Simulation summary

(11-1) M-yttrium tantalate surface, O-terminated, with Y beneath by DFT-r2SCAN → specific surface energy 1.40 J/m^2